With rev-vdW-DF2, we obtain for the band of the O-H stretch of hydrogen-bonded OH bonded to Si (2 modes per cell) at the reacting site after the step O-MoCl4* + N2H4 → O-MoCl3(NHNH2)* + HCl (earlier: MoCl5 binds at O-H and loses Cl as HCl) on hydroxylated α-cristobalite SiO2(101) (single silanols, 4.9 OH/nm²) (cell covering 1.6 square nanometres) (remark: not checked against measurements; the product may have lower forms) an infrared intensity (per cell, field normal to the surface) of 300 km/mol.

With PW6B95-D3(BJ)//ωB97X-D3(BJ), we obtain for the gas-phase silylation reaction In(CH3)3 + Si2Cl6 → In(SiCl3)(CH3)2 + SiCl3CH3 (remark: not checked against measurements; a lower saddle may exist) a transition-state enthalpy at 298 K (relative to the separated reactants, singlet path, step 1 of 2) of 74.8 kJ/mol.

With DD-r²SCAN, we obtain for a vacant silicon site (VSi) in zircon (ZrSiO4) (overall spin moment 0 μB when the defect charge is -2, 1 μB when it is -3, metastable arrangement when it is -3) (remark: one charge is never the lowest (negative U); such values missed their lab check) a vertical emission energy if radiative (electron capture at charge -2) of 0.33 eV, a vertical photoionization energy (electron release from charge -3) of 2.34 eV, a vertical emission energy if radiative (hole capture at charge -3) of 5.34 eV and a vertical photoionization energy (hole release from charge -2) of 7.35 eV.

Calculations on a substitutional sulfur impurity at the oxygen site (SO) in monoclinic gallium(III) oxide (at the O site with 3 Ga neighbors (average distance 1.91 Å), spin moment 1 μB in the +3 charge state and 0 μB in the +2 charge state) with HSE (remark: one charge is never the lowest (negative U); such energies were too low in their lab check) yield a vertical emission energy if radiative (electron capture at charge +3) of 2.45 eV.

Calculations on an In atom (bonded to 6 O; to 5 O without the defect; 3.45 Å from the defect) at interstitial H (charge -1; as a hydroxyl; nearest metals Zn at 2.6 Å, In at 2.7 Å, In at 3.0 Å, In at 3.1 Å and In at 3.1 Å) in amorphous In-Ga-Zn oxide (In:Ga:Zn = 2:1:1) with r²SCAN (remark: not checked against measurements; a learned potential made the glass; metals trap two of the electrons, and in HSE06 such forms are almost never as stable as charge +1; includes a lasting rearrangement of the glass; without the cell's charged background, about 0.2 eV higher per unit of positive charge; with the core hole its sign may differ) yield an initial-state In 1s binding-energy shift (relative to its element's mean in the defect-free film) of -0.25 eV and an initial-state In 1s binding-energy shift (relative to the same atom without the defect) of -0.14 eV.

Calculations on B1-phase GaN with Sr occupying 4.17% and Ti occupying 4.17% of cation sites (unstressed, disorder represented by a single Ga44Sr2Ti2N48 quasirandom cell) with GGA-PBEsol (remark: the same calculation in r2SCAN+rVV10 missed its lab check) yield an energy relative to the wurtzite phase of 742.9 meV per formula unit.

Calculations on an adlayer of chd on Rh(100) (1.82 nm² cell, chd: 1,3-cyclohexadiene) with RPBE//rev-vdW-DF2 (remark: not checked against measurements; at best metastable in rev-vdW-DF2) yield a mean adsorption energy per adsorbate (negative if bound) (1.1 per nm²) of -1.00 eV.

Calculations on the etch step (*Si)(*SiF)SiF2 + H2O(g) → (*Si)SiF2(OH) + *SiHF (H2O breaking the Si-Si chain bond; once the site has reacted with 1 F2) on F-Si(110) surface with each top Si atom singly terminated (computational cell spanning 1.25 nm² in the surface plane) with transition-state theory on HSE06-D3(BJ)//r²SCAN+rVV10 with a ωB97M-V cluster correction (remark: r2SCAN+rVV10 missed its lab check on barriers) yield a log10 of the rate of crossing the barrier in s⁻¹ (from the gas at 1 Torr, per free site, 25 °C) of -19.4, a log10 of the rate of crossing the barrier in s⁻¹ (from the gas at 1 Torr, per free site, 250 °C) of -10.3, a log10 of the rate of crossing the barrier in s⁻¹ (from the gas at 1 Torr, per free site, 600 °C) of -5.4, a log10 of the rate constant of crossing the barrier in s⁻¹ (from the adsorbed state, 25 °C) of -16.2, a log10 of the rate constant of crossing the barrier in s⁻¹ (from the adsorbed state, 250 °C) of -4.2 and a log10 of the rate constant of crossing the barrier in s⁻¹ (from the adsorbed state, 600 °C) of 2.1.

With HSE06 on r²SCAN geometries, we obtain for an O atom (bonded to 3 Ga at 1.82 to 1.92 Å) in a-In–Ga–Zn–O with cation ratio In:Ga:Zn = 1:4:1 (sample 4, generated by quenching, no defect introduced) (remark: such values missed their lab check; a learned potential made the glass) a quadrupole coupling C_Q of ¹⁷O of 5.56 MHz.

With ωB97M-V//r²SCAN+rVV10, we obtain for ZrCp(NMe2)3 adsorbed on fluorinated bixbyite In2O3(111), with 3.4 bridging F per nm² (0.56 intact molecules per nm²) (remark: not checked against measurements; a bond of the surface opens) an adsorption energy (negative if bound) of -2.89 eV.

With r²SCAN+rVV10, we obtain for a gain peak (mostly the symmetric C-H stretch of CH3 bonded to Si) in the infrared difference spectrum (after less before, reacting groups only, field normal to the surface, 20 cm-1 line width) of the step SiHMe3 → SiMe3* + H* on adsorbate-free Ru(0001) (cell covering 1.0 square nanometres) (remark: such values missed their lab check in r2SCAN+rVV10; the product may have lower forms) a harmonic wavenumber of 2995 cm-1.

Calculations on a C atom (bonded to 3 H and S; one of 2 alike) of intact adsorbed Me2S2 on adsorbate-free Cu(111) (surface concentration Γ = 1.14 nm⁻²) with r²SCAN ΔSCF on r²SCAN+rVV10 geometries (remark: not checked against measurements; at best metastable, as a reacted form is lower) yield a core-level C 1s binding-energy shift (relative to C bonded to 3 H and S in gaseous Me2S2, after adding the adsorbate-free surface's work function) of -0.70 eV, an initial-state part of the C 1s shift (relative to C bonded to 3 H and S in gaseous Me2S2, after adding the adsorbate-free surface's work function) of 1.64 eV and a final-state (screening) part of the C 1s shift (relative to C bonded to 3 H and S in gaseous Me2S2, after adding the adsorbate-free surface's work function) of -2.34 eV.